r2SCAN with HSE06 band edges predicts that the N$_\text{S}$ defect in HgAg$_{2}$SiS$_{4}$ (space group I-42m) (in the growth that favours it most) has a defect formation energy at the valence band maximum (q = -1) of 3.64 eV. r2SCAN meta-GGA predicts that the (110) surface of Y2CrO6 (space group C2/c) (ending in O (out of 4 O) over O, Cr, O, 3 O (out of 4 O) and Y, from the bulk band edges) has a VBM depth below vacuum of 8.2 eV. DD-RSH-CAM gives the F$_\text{Se}$ defect in TeSe$_{2}$ (space group R-3m) a trap level E$_{t}$ − E$_{v}$ (+1/0) of 0.34 eV and a trap depth E$_{c}$ − E$_{t}$ (+1/0) of 0.00 eV. r2SCAN+rVV10 gives the (0 0 1) face of C$_{24}$H$_{22}$Na$_{2}$O$_{12}$P$_{4}$ (space group P-1) (Na termination above O) an isotropic surface stress f (tensile positive) of -0.2 N/m.